Computed values

| compound | space group | system | functional | result | measured |
|---|---|---|---|---|---|
| monoclinic GaIn2As3 | Cm | Cm site ordering | PET-OMat-S (machine-learned potential) | energy relative to the Imm2 order 6.166 meV/atom | - |
| tetragonal BaTiO3 | P4mm | -0.8% biaxial strain in the (110) plane | DFT (LDA) | theoretical smallest direct gap 2.002 eV | unstrained BaTiO3 (tetragonal, P4mm): smallest direct gap = 3.13 eV (single crystal, 298 K, from k^2 extrapolation, optical absorption edge) |